DFT results

acetic acid adsorbed on dried amorphous SiO2, with strained, exposed Si and 1.4 free OH per nm², coverage 0.69 per nm², intact by r2SCAN+rVV10 (remark: this method missed its lab check; one small patch, and a learned potential made the glass; the surface is metastable, as it has a lower form; at best metastable, as a reacted form is lower in r2SCAN+rVV10) -> adsorption energy E_ads (negative = exothermic) -1.53 eV